1. rock-salt CaO supercell with 4 of its 16 Ca atoms replaced by Mg, unstressed Cm phase, single quasi-random configuration, pseudocubic frame with a ≤ b ≤ c: PBEsol on r2SCAN+rVV10 geometries (remark: not checked against measurements) average BEC of Ca along a 2.35 e, mean Born charge of calcium in the b direction 2.35 e, avg. Ca Born effective charge (BEC, cc component) 2.36 e, average BEC of Mg along a 2.11 e, mean Born charge of magnesium in the b direction 2.11 e, avg. Mg Born effective charge (BEC, cc component) 2.08 e